CoAuSe2 in P21/m by DFT-r2SCAN => mean Bader charge on cobalt atoms 0.61 e, mean Bader charge on gold atoms 0.04 e, mean Bader charge on selenium atoms -0.32 e
ordered In$_{0.5}$Ga$_{0.5}$CrO$_3$ in R3 by r²SCAN+U => mean Bader charge on indium atoms 1.96 e, mean Bader charge on gallium atoms 1.99 e, mean Bader charge on chromium atoms 1.88 e, mean Bader charge on oxygen atoms -1.28 e
intermetallic TmHg in Pm$\bar{3}$m by DFT-r2SCAN => mean Bader charge on thulium atoms 1.58 e, mean Bader charge on mercury atoms -1.58 e
intermetallic La$_8$NiAu$_2$ in C2/m by DFT-r2SCAN => mean Bader charge on lanthanum atoms 0.74 e, mean Bader charge on nickel atoms -1.81 e, mean Bader charge on gold atoms -2.06 e
AgH$_3$F$_4$ in R$\bar{3}$c by DFT-r2SCAN => mean Bader charge on silver atoms 0.84 e, mean Bader charge on hydrogen atoms 0.75 e, mean Bader charge on fluorine atoms -0.77 e
potassium calcium tin selenide K$_2$CaSnSe$_4$ in I$\bar{4}$2m by r²SCAN+rVV10 => mean Bader charge on potassium atoms 0.80 e, mean Bader charge on calcium atoms 1.50 e, mean Bader charge on tin atoms 1.22 e, mean Bader charge on selenium atoms -1.08 e
intermetallic Y$_3$Pd$_5$Cu$_2$ in P4/mbm by DFT-r2SCAN => mean Bader charge on yttrium atoms 1.72 e, mean Bader charge on palladium atoms -0.95 e, mean Bader charge on copper atoms -0.20 e
intermetallic LaMgSn in P4/nmm by DFT-r2SCAN => mean Bader charge on lanthanum atoms 1.20 e, mean Bader charge on magnesium atoms 1.43 e, mean Bader charge on tin atoms -2.63 e
intermetallic V$_{11}$Ga in Immm by DFT-r2SCAN => mean Bader charge on vanadium atoms 0.10 e, mean Bader charge on gallium atoms -1.06 e
SrZnIrO5 in C2/c by DFT-r2SCAN => mean Bader charge on strontium atoms 1.67 e, mean Bader charge on zinc atoms 1.35 e, mean Bader charge on iridium atoms 2.32 e, mean Bader charge on oxygen atoms -1.07 e
Ca$_3$Si$_2$P$_4$ in P2$_1$/c by DFT-r2SCAN => mean Bader charge on calcium atoms 1.46 e, mean Bader charge on silicon atoms 1.49 e, mean Bader charge on phosphorus atoms -1.84 e
cesium copper gold fluoride Cs$_2$CuAuF$_8$ in Immm by r²SCAN+U => mean Bader charge on cesium atoms 0.95 e, mean Bader charge on copper atoms 1.56 e, mean Bader charge on gold atoms 1.53 e, mean Bader charge on fluorine atoms -0.62 e
intermetallic La$_2$Ni$_4$Ga$_5$ in Fmmm by DFT-r2SCAN => mean Bader charge on lanthanum atoms 1.46 e, mean Bader charge on nickel atoms -0.55 e, mean Bader charge on gallium atoms -0.15 e
intermetallic SrAg$_2$In$_5$ in Immm by DFT-r2SCAN => mean Bader charge on strontium atoms 1.42 e, mean Bader charge on silver atoms -0.65 e, mean Bader charge on indium atoms -0.02 e
BaCaPd2P2 in P-3m1 by DFT-r2SCAN => mean Bader charge on barium atoms 1.30 e, mean Bader charge on calcium atoms 1.46 e, mean Bader charge on palladium atoms -0.51 e, mean Bader charge on phosphorus atoms -0.87 e
intermetallic CaAgAl$_4$ in Cmcm by DFT-r2SCAN => mean Bader charge on calcium atoms 1.31 e, mean Bader charge on silver atoms -2.50 e, mean Bader charge on aluminum atoms 0.30 e
intermetallic Zr$_3$Rh in P4/mmm by DFT-r2SCAN => mean Bader charge on zirconium atoms 0.62 e, mean Bader charge on rhodium atoms -1.73 e
magnesium iridium germanide MgIrGe$_2$ in Cmcm by DFT-r2SCAN => mean Bader charge on magnesium atoms 1.62 e, mean Bader charge on iridium atoms -1.64 e, mean Bader charge on germanium atoms 0.01 e
C10H8Cl2CoN2 in P-1 by r²SCAN+rVV10 => mean Bader charge on nitrogen atoms -1.33 e, mean Bader charge on hydrogen atoms 0.10 e, mean Bader charge on cobalt atoms 1.24 e, mean Bader charge on carbon atoms 0.20 e, mean Bader charge on chlorine atoms -0.68 e
intermetallic Pd$_2$Cu$_9$Au in P4/mmm by DFT-r2SCAN => mean Bader charge on palladium atoms -0.40 e, mean Bader charge on copper atoms 0.15 e, mean Bader charge on gold atoms -0.57 e
sodium molybdenum sulfide Na$_2$MoS$_4$ in P2$_1$/m by r²SCAN+rVV10 => mean Bader charge on sodium atoms 0.88 e, mean Bader charge on molybdenum atoms 1.62 e, mean Bader charge on sulfur atoms -0.84 e
scandium rhodium carbide Sc$_3$RhC$_4$ in Immm by DFT-r2SCAN => mean Bader charge on scandium atoms 1.69 e, mean Bader charge on rhodium atoms -0.23 e, mean Bader charge on carbon atoms -1.21 e
ErPd2Ge in Pnma by DFT-r2SCAN => mean Bader charge on erbium atoms 1.69 e, mean Bader charge on palladium atoms -0.77 e, mean Bader charge on germanium atoms -0.15 e
intermetallic LaRhCuGa$_2$ in P4/nmm by DFT-r2SCAN => mean Bader charge on lanthanum atoms 1.56 e, mean Bader charge on rhodium atoms -0.84 e, mean Bader charge on copper atoms -0.63 e, mean Bader charge on gallium atoms -0.05 e